DFT results

Os(0001) on top of TaN-ended TaN(11−21) (ε-TaN structure) was studied in r²SCAN+rVV10, where its work of separation equals 3.52 J/m², its work of adhesion (at most twice the metal's surface energy) equals 3.52 J/m², its contact angle equals 91.9 degrees and its spacing equals 2.30 Å. Within r²SCAN+rVV10, Fm-3m NaCl(100) on P21/c Ba2Bi2O5(100) is found to have a work of separation of 0.298 J/m², a shortest distance across of 2.32 Å and an interface dipole of 0.00191 eV.